Calculated properties

formula & space group & system & method & result \\
\hline
K2Pd3Te4 & #69 & (001) facet, film thickness 13.5 Å & r2SCAN+SOC & ionization potential (IP) 3.66 eV \\
ordered In0.2Ga0.8P0.2Sb0.8 & #160 & - & r2SCAN+SOC & N(E) within ~0.4 eV of EF 0.050 states/eV per atom \\
TlGeI3 & #62 & - & PBEsol & atomic volume 34.8 A^3/atom \\
Ag2Cr2TiSe6 & #162 & - & MACE-MPA-0 (machine-learned potential) & B0 57 GPa \\